{"formula": "zincblende GaN", "sg": "F-43m, #216", "case": "chromium substitutional on gallium (CrGa), substituted fraction x = 1/27", "xc": "PBEsol", "total spin magnetic moment of the cell [Bohr magnetons]": 2.926, "maximum local spin moment [Bohr magnetons]": 2.216}
{"formula": "rocksalt SnSe", "sg": "Fm-3m, #225", "xc": "r2SCAN", "lattice constant a [angstrom]": 6.024, "ρ_calc [g/cc]": 6.006, "average nearest-neighbor distance [angstrom]": 3.012, "mean Sn–neighbor distance (6 nearest neighbors) [angstrom]": 3.012, "experiment": "a = 6.02 Å (halite, 298 K); SnSe (orthorhombic, Pnma): density = 6.19 g/cm³"}
{"formula": "KTmS2", "sg": "R-3m", "xc": "HSE06", "magnetic moment [Bohr magnetons per atom]": 0.5}
{"formula": "anti-ThCr2Si2-type La2BiO2", "case": "Al-for-Bi substitution, substitution level 1/5", "xc": "PET-OMat-S (machine-learned potential)", "energy of substitution [eV]": 1.7}